Calculations on the etch step (*O)3Si(OH) + HF(g) → (*O)3SiF + H2O(g) (HF replacing OH) on amorphous SiO2 with 4.1 OH per nm² (at a site where one Si atom starts bonded to O at 1.60, O at 1.63, O at 1.64, O at 1.64 Å, 1.45 nm² cell) with transition-state theory on ωB97M-V//r2SCAN+rVV10 (remark: r2SCAN+rVV10 missed its lab check on barriers; one patch of a glass that a learned potential made; one site of one small amorphous model; the surface is metastable, as it has a lower form) yield a log10 k_ads→TS (s⁻¹) at 25 °C, adsorbed state as reactant of -10.2, a log10 k_ads→TS (s⁻¹) at 250 °C, adsorbed state as reactant of -0.5 and a log10 k_ads→TS (s⁻¹) at 600 °C, adsorbed state as reactant of 4.6.